We ran r2SCAN+rVV10 on a slab model of the antipolar orthorhombic Pbca ZrO2 (100) surface (free-standing, 6 cation layers) (indices based on a 10.1 × 5.3 × 5.1 Å unit cell, F substituted for 2 O per 27 Å² on each face, 2 F per O removed) (remark: not checked against measurements) and found that its surface stress along the cell's 5.08 Å edge (positive if tensile) is 1.22 N/m, its surface stress perpendicular to the cell's 5.08 Å edge (positive if tensile) is 2.06 N/m and its magnitude of the shear surface stress along the cell's 5.08 Å edge is 0.00 N/m.